1. Mn2AlB2 MAB phase (space group Cmmm), Fe substituting for Mn, 1 in 10: GGA-PBEsol N(E) within ~0.4 eV of E_F 0.568 states/eV per atom, electron spin polarization in an energy window around E_F 17.70 %, cell spin magnetic moment 4.722 Bohr magnetons, highest spin magnetic moment among all atomic sites 1.204 Bohr magnetons
2. Ta (space group Im-3m): GGA-PBEsol N(E) within ~0.2 eV of E_F 1.306 states/eV per atom, average v_F 6.119 10⁵ m/s